Simulation summary

DFT (PBEsol) predicts that rhombohedral Ti6NO (R-3, rhombohedral) has a calculated E_g of 0.00 eV.
SevenNet-l3i5 (machine-learned potential) gives triclinic BiSn2Zn2AsSb2 (P1, triclinic) (-1.2% uniaxial strain along [001]) a mean atomic volume of 31.6 A^3/atom.
DFT (r2SCAN) predicts that cubic GaPu (Pm-3m, cubic) has a density of electronic states g(E) within roughly 0.2 eV on either side of the Fermi level of 2.641 states/eV per atom, an average band velocity magnitude at E_F of 1.598 10⁵ m/s, a spin polarisation in the vicinity of the Fermi level of 80.11 %, a largest atomic spin magnetic moment of 5.074 μB and a ΔE relative to I4/mmm of 88.07 meV/atom.
vdW-DF2 predicts that PbNiC2O6 (R-3m) (at 7.5 GPa) has a largest atomic spin magnetic moment of 1.636 μB.
PET-OMat-S (machine-learned potential) predicts that tetragonal In8CoY2 (P4/mmm, tetragonal) has a mean atomic volume of 23.6 A^3/atom.
DFT (r2SCAN) gives orthorhombic ordered YSc0.5Ga0.5N2 (Pmm2, orthorhombic) a calculated E_g of 1.00 eV.
DFT (PBEsol) predicts that monoclinic ZnSnMg2O4 (P2/m, monoclinic) (at 4 GPa) (remark: doubtful) has an average electron effective mass of 0.46 m_0.
hybrid DFT (HSE06) gives tetragonal Fe2AgSbTe4 (I-42m, tetragonal) (remark: not the ground state; doubtful) a calculated E_g of 0.63 eV.
hybrid DFT (HSE06) predicts that orthorhombic Ni4Fe5Si3 (Imm2, orthorhombic) has a density of electronic states g(E) within roughly 0.4 eV on either side of the Fermi level of 0.287 states/eV per atom, a spin polarisation in the vicinity of the Fermi level of -12.71 % and a largest atomic spin magnetic moment of 3.325 μB.
PET-OMAD-S (machine-learned potential) gives La2PdAs2 (P63/mmc) an incompressibility of 79 GPa.
DFT (PBEsol) predicts that Fe6BP2 (P-62m) (spins ferromagnetic) has a magnetic moment per atom of 1.24 μ_B/atom.
PET-OMAD-S (machine-learned potential) predicts that orthorhombic Ti2W3Ta3 (Immm, orthorhombic) (at 12 GPa) has a mean atomic volume of 15.5 A^3/atom.